{"compound": "a-InGaZnO₄ at a low density of 4.75 g/cm³", "system": "O atom (bonded to 2 In and 1 Ga; to 2 In, 1 Ga and 1 Zn without the defect; 3.52 Å from the defect) at an O vacancy (charge +2; the missing O was bonded to 1 In and 3 Zn; nearest metals In at 2.0 Å, Zn at 2.0 Å, Zn at 2.3 Å, Zn at 3.1 Å and Zn at 3.2 Å)", "method": "LAK on r²SCAN geometries", "remark": "such values missed their lab check; a learned potential made the glass", "nuclear quadrupole coupling constant C_Q of ¹⁷O [MHz]": 4.21}